Computed values

Q: What does PBEsol ΔSCF on r2SCAN+rVV10 geometries give for an O atom (in Cl2OV; bonded to V; accepting an H bond from O) of the adsorbed product of the step O-H* + VOCl3 → O-VOCl2* + HCl on (101) face of alpha-cristobalite SiO₂ carrying 4.9 hydroxyls per square nanometre as single silanols (0.61 nm⁻² coverage) (remark: its lab check passed, but had no case like this; the product may have lower forms)?
A: The O 1s BE (vs. E_vac of the adsorbate-free surface, one-point calibration to experiment) is 537.72 eV and the O 1s BE shift from the substrate signal is -0.23 eV.

Task: estimate the r2SCAN ΔSCF result for an O atom (bonded to 2 Si at 1.66 to 1.67 Å and 1 Ru at 2.44 Å; 2.5 Å into the amorphous SiO2 from the electrode's outer plane) in a stack of Ru(0001)/a-SiO₂/Ru(0001) (+1.1 O/nm²) (remark: atoms' shifts narrowly missed their lab check; one small model of the interface; the oxide's binding energies are probably too high).
Answer: O 1s XPS peak position in binding energy (EF = 0, calibrated to one measured peak) 532.17 eV

Q: What does PBEsol ΔSCF on r2SCAN+rVV10 geometries give for a surface O atom (bonded to H and Al, and to Al of the adsorbate; 0.5 Å below the adsorbate-free surface's top heavy atom) beside intact adsorbed AlMeCl2 on amorphous Al2O3 with 7.2 OH per nm² (coverage 0.90 per nm²) (remark: its lab check passed, but had no case like this; one small patch, and a learned potential made the glass; the surface is metastable, as it has a lower form)?
A: The O 1s BE (vs. E_vac of the adsorbate-free surface, one-point calibration to experiment) is 538.10 eV and the O 1s BE shift from the substrate signal is 2.06 eV.

Task: estimate the HSE06 ΔSCF on r2SCAN+rVV10 geometries result for a surface O atom (bonded to 2 Zr, and to Hf of the adsorbate; 0.3 Å below the adsorbate-free surface's top heavy atom) beside the adsorbed product of the step O-H* + HfCl4 → O-HfCl3* + HCl on hydroxylated monoclinic ZrO2(001), with 7.5 bridging OH per nm² (coverage 0.93 per nm²) (remark: its lab check passed, but had no case like this; the product may have lower forms).
Answer: O 1s BE (vs. E_vac of the adsorbate-free surface, one-point calibration to experiment) 535.32 eV and O 1s BE shift from the substrate signal 0.28 eV

Q: What does PBEsol ΔSCF on r2SCAN geometries give for an O atom (bonded to 1 Ti at 1.93 Å and 2 Hf at 2.04 to 2.08 Å; 2.1 Å into the monoclinic HfO2(010) from the electrode's outer plane) in a stack of m-HfO₂(010) with TiN(001) top and bottom electrodes and 7.5 additional O atoms per nm² (remark: atoms' shifts narrowly missed their lab check; one small model of the interface; the oxide's binding energies are probably too high)?
A: The O 1s XPS peak position in binding energy (EF = 0, calibrated to one measured peak) is 530.07 eV.

Q: What does HSE06 ΔSCF on r2SCAN+rVV10 geometries give for an O atom (in C5H8InO3; bonded to H and In; accepting an H bond from O) of the adsorbed product of the step O-In(acac)2* + H2O → O-In(OH)(acac)* + Hacac (earlier: In(acac)3 binds at O-H and loses acac as Hacac) on amorphous InGaZnO4 with 6.9 OH per nm² (coverage 0.86 per nm²) (remark: its lab check passed, but had no case like this; one small patch, and a learned potential made the glass; the surface is metastable, as it has a lower form; the product may have lower forms)?
A: The O 1s BE (vs. E_vac of the adsorbate-free surface, one-point calibration to experiment) is 535.91 eV and the O 1s BE shift from the substrate signal is 1.38 eV.

Q: What does PBEsol ΔSCF on r2SCAN+rVV10 geometries give for an O atom (bonded to C and Hf, and to Ru of the surface; one of 2 alike) of intact adsorbed Hf(OMe)4 on 0.25 ML O(hcp)/Ru(0001)-(2×2) (0.99 nm⁻² coverage) (remark: its lab check passed, but had no case like this)?
A: The BE(O 1s) relative to the Fermi edge with single-line experimental calibration is 531.04 eV.

Task: estimate the r2SCAN ΔSCF on r2SCAN+rVV10 geometries result for a surface O atom (bonded to 4 Mg, and to Si of the adsorbate; 0.3 Å above the adsorbate-free surface's top heavy atom) beside reacted trisilylamine (rearranged) on bare MgO(100) (coverage 0.71 per nm²) (remark: its lab check passed, but had no case like this; other products may be lower).
Answer: O 1s BE (vs. E_vac of the adsorbate-free surface, one-point calibration to experiment) 535.76 eV, O 1s BE shift from the substrate signal 1.89 eV, O 1s core-level shift excluding final-state screening, relative to the same line of the substrate 1.87 eV and final-state term of ΔEB(O 1s) relative to the substrate peak 0.02 eV

Task: estimate the PBEsol ΔSCF on r2SCAN+rVV10 geometries result for a surface O atom (bonded to 2 Hf, and to Mo of the adsorbate; 0.1 Å above the adsorbate-free surface's top heavy atom) beside intact adsorbed MoO2Cl2 on bare monoclinic HfO2(001) (coverage 0.95 per nm²) (remark: its lab check passed, but had no case like this; the surface is metastable, as it has a lower form; partly dissociated, with a bond stretched by over 18%; at best metastable, as a reacted form is lower; a bond of the surface opens).
Answer: O 1s BE (vs. E_vac of the adsorbate-free surface, one-point calibration to experiment) 536.05 eV and O 1s BE shift from the substrate signal -0.14 eV

Q: What does HSE06 ΔSCF on r2SCAN+rVV10 geometries give for an O atom (in ClOS; bonded to S, and to Si of the surface) of reacted SOCl2 (split into ClOS (on Si) and Cl (on Ge)) on Si0.5Ge0.5(100)-(2×1), with one H on each dimer atom (coverage 0.82 per nm²) (remark: its lab check passed, but had no case like this; one random arrangement of the alloy; other products may be lower)?
A: The O 1s BE (vs. E_vac of the adsorbate-free surface, one-point calibration to experiment) is 536.83 eV.

Q: What does PBEsol ΔSCF on r2SCAN+rVV10 geometries give for an O atom (bonded to C) of gaseous acetaldehyde (MeCHO) (in the isolated-molecule limit)?
A: The O 1s ionization potential (IP, relative to vacuum, aligned to one experimental line) is 538.56 eV and the O 1s binding energy shift relative to O bonded to 2 H in gas-phase H₂O is -1.34 eV.

Task: estimate the r2SCAN ΔSCF on r2SCAN+rVV10 geometries result for an O atom (bonded to H and C, and to W of the surface; donating an H bond to O) of intact adsorbed hexafluoroacetylacetone (enol) on clean (110) surface of tungsten (0.88 nm⁻² coverage) (remark: its lab check passed, but had no case like this).
Answer: BE(O 1s) relative to the Fermi edge with single-line experimental calibration 532.81 eV

Q: What does r2SCAN ΔSCF on r2SCAN+rVV10 geometries give for an O atom (bonded to C, and to Ti of the surface) of intact adsorbed MeCHO on clean TiN(100) surface (0.86 nm⁻² coverage) (remark: its lab check passed, but had no case like this)?
A: The BE(O 1s) relative to the Fermi edge with single-line experimental calibration is 530.51 eV.

Task: estimate the r2SCAN ΔSCF on r2SCAN+rVV10 geometries result for an O atom (bonded to O and Si of the surface) of reacted atomic O (turned into HO2 (with OH from the slab, on Si)) on 4H-SiC(0001) with a monolayer of OH (one on each top Si site) (1.02 nm⁻² coverage) (remark: an idealized termination; other products may be lower; less sure, as electrons probably drifted into a level that the hole pulls down).
Answer: O 1s BE (vs. E_vac of the adsorbate-free surface, one-point calibration to experiment) 537.52 eV

Q: What does r2SCAN ΔSCF on r2SCAN+rVV10 geometries give for a surface O atom (bonded to 2 La, and to Hf of the adsorbate; 0.2 Å below the adsorbate-free surface's top heavy atom; one of 2 alike) beside the adsorbed product of the step O-H* + O-Hf(NMe2)3* → (O)2Hf(NMe2)2* + HNMe2 (earlier: Hf(NMe2)4 binds at O-H and loses NMe2 as HNMe2) on hydroxylated hexagonal La2O3(0001), with 10.0 OH per nm² (coverage 0.83 per nm²) (remark: its lab check passed, but had no case like this; one of several forms of this termination; the surface is metastable, as it has a lower form; the product may have lower forms; a little less sure, as it converged slowly)?
A: The O 1s BE (vs. E_vac of the adsorbate-free surface, one-point calibration to experiment) is 532.53 eV.

Task: estimate the PBEsol ΔSCF on r2SCAN+rVV10 geometries result for an O atom (bonded to C and Si, and to Al of the surface; one of 2 alike) of intact adsorbed Si(OEt)4 on clean RuAl(110) surface (1.00 nm⁻² coverage) (remark: its lab check passed, but had no case like this; at best metastable, as a reacted form is lower).
Answer: BE(O 1s) relative to the Fermi edge with single-line experimental calibration 531.62 eV